BaAl₂ZrO₆ (barium aluminum zirconium oxide) (R32) by PBEsol → CBM effective mass 1.07 m_e